Computed values

near-interfacial V_O in an amorphous HfO₂/Al₂O₃ bilayer, both layers amorphous (z = 1.9 Å into a-HfO₂ (z = 0 at interface 1), bonding neighbors: 3 Hf) was studied in r2SCAN (remark: one site in one model; a metastable level in HSE06; the glass itself may hold the carrier; the same calculation in HSE06 missed its lab check), where its (0/-1) charge transition level above the VBM of amorphous HfO₂ equals 3.51 eV and its (-1/-2) charge transition level above the VBM of amorphous HfO₂ equals 3.74 eV. substitutional germanium (Ge_Hf) near the interface in an amorphous HfO₂-on-SiO₂ stack, both layers amorphous (z = 0.1 Å into a-HfO₂ (z = 0 at interface 2), bonding neighbors: 7 O) was studied in r2SCAN (remark: one site in one model; a metastable level in HSE06; includes a wider rearrangement of the stack; not converged with the cell's size; the same calculation in HSE06 missed its lab check), where its (-1/-2) charge transition level above the VBM of amorphous HfO₂ equals 1.85 eV.